Simulation summary

Compound, Symmetry, Case, Functional, Surface energy [J/m2]
Na₄Li₅Cu₅SiTe₉, #20, (100) facet, DFT (r2SCAN), 0.22